Calculated properties

optB86b-vdW gives a (010)-oriented surface of monoclinic SnGe2SeTe2 (space group No. 8) (thickness t = 4.2 Å) (remark: doubtful: it includes the strain energy of another functional's geometry) a surface energy of 0.34 J/m².
HSE06 predicts that a (110)-oriented surface of tetragonal Hf5In3 (space group No. 123) (thickness t = 4.3 Å) (remark: doubtful: it includes the strain energy of another functional's geometry) has a surface energy of 1.61 J/m².
PET-OMAD-S (machine-learned potential) gives a (10-10)-oriented surface of wurtzite LiBr (thickness t = 3.6 Å) a surface energy of 0.15 J/m².
PBEsol predicts that a (001)-oriented surface of orthorhombic Pt4In (space group No. 74) (thickness t = 20.8 Å) has a surface energy of 1.89 J/m².
PBEsol+D3(BJ) gives a (100)-oriented surface of triclinic Au3GeSb (space group No. 2) (thickness t = 8.5 Å) (remark: doubtful: it includes the strain energy of another functional's geometry) a surface energy of 1.17 J/m².
rVV10 predicts that the (100) surface of Sb2OS2 (space group Cmc21) (5.8 Å film) (remark: doubtful: it includes the strain energy of another functional's geometry) has a surface energy of 0.60 J/m².
r²SCAN+rVV10 predicts that a (010)-oriented surface of orthorhombic BaNiGe (space group No. 62) (thickness t = 4.2 Å) has a surface energy of 1.24 J/m².
HSE06 predicts that a (100)-oriented surface of monoclinic TiSiNbGe3 (space group No. 5) (thickness t = 6.4 Å) (remark: doubtful: it includes the strain energy of another functional's geometry) has a surface energy of 1.77 J/m².
PBEsol gives a (001)-oriented surface of tetragonal Sc3BiTe2 (space group No. 139) (thickness t = 8.8 Å) a surface energy of 0.46 J/m².
PET-OMat-S (machine-learned potential) predicts that a (100)-oriented surface of tetragonal Rh5Pt2 (space group No. 139) (thickness t = 4.0 Å) has a surface energy of 2.20 J/m².
r2SCAN predicts that the (101) surface of Ba4CaF10 (space group I4/m) (10.2 Å film) has a surface energy of 0.59 J/m².
MACE-MPA-0 (machine-learned potential) predicts that the (110) surface of Pd2AgSn (space group Fm-3m) (6.8 Å film) has a surface energy of 0.80 J/m².
r2SCAN gives a (101)-oriented surface of tetragonal RhCo2Ni2Al5 (space group No. 123) (thickness t = 8.4 Å) (remark: doubtful) a surface energy of 2.54 J/m².
WC gives a (100)-oriented surface of tetragonal Ta2NbGa2 (space group No. 127) (thickness t = 10.3 Å) (remark: doubtful: it includes the strain energy of another functional's geometry) a surface energy of 2.91 J/m².
r2SCAN gives the (110) surface of ZrSnS4 (space group Imma) (5.1 Å film) a surface energy of 0.40 J/m².
rMS-RPBEl predicts that the (110) surface of Zr5MoRh4 (space group P4/mmm) (7.0 Å film) (remark: doubtful: it includes the strain energy of another functional's geometry) has a surface energy of 1.74 J/m².